Computed values

crystal & space group & case & method & remark & result \\
\hline
monoclinic AsS$_{2}$ & P2$_{1}$, monoclinic & substitutional ruthenium impurity at the sulfur site (Ru$_{\mathrm{S}}$) (site 8 of 8), 1-in-16 replacement & LDA & doubtful & cell spin magnetic moment 0.162 μ_B; maximum spin magnetic moment on a single atom 0.184 μ_B \\
Ba2MoO4 & I4/mmm & (001) surface, 13.5 Å film & PBEsol+DMFT & - & maximum dynamically screened moment of a d shell in the paramagnetic state 1.045 μ_B; largest instantaneous d-electron local moment 1.917 μ_B; quasiparticle mass renormalization 2.212 \\
TaSn2S4Se2 & P1 & - & TM & - & N(E) within ~0.4 eV of E$_{F}$ 0.243 states/eV per atom \\
triclinic In$_{5}$Ga$_{3}$Te$_{3}$Se$_{5}$ & P1, triclinic & neutral tellurium monovacancy (V$_{\mathrm{Te}}$) (site 3 of 3), relative to the pure elements, supercell of 32 atoms & HSE06+D3(BJ) & doubtful: it includes the strain energy of another functional's geometry & energy of formation 2.40 eV \\